Formula, Space group, System, Method, Remark, Result
trigonal HfMg5Sc10Se3Te21Zr, P3m1, ISPIN = 1, r2SCAN+rVV10, -, calculated Eg (direct) 0.42 eV
Ti3Cd2Al, P4mm, -, r2SCAN, -, compression modulus 97 GPa
tetragonal GeO6Ti2, P42/mnm, neutral O vacancy (V_O), r2SCAN, unsure, change in net spin moment caused by a single vacancy 0.00 μB
monoclinic B8BiHf4Ta2Tl, C2/c, -, r2SCAN, -, formation energy per atom -0.79 eV atom⁻¹
hexagonal AlLaPt2, P63/mmc, -, r2SCAN, -, G 37 GPa; elastic modulus (E) 101 GPa
tetragonal Ga2MoO6, P42/mnm, (110) slab, r2SCAN, -, ionization potential (IP) 7.65 eV
Mo3Ge2Si4, I4/mmm, interstitial H, r2SCAN, in a cell of 36 atoms, interstitial hydrogen binding energy -1.18 eV; relaxation volume of one H interstitial 3.5 Å3
trigonal LaO, P-3m1, -, r2SCAN+rVV10, -, net magnetization 0.00 μ_B/atom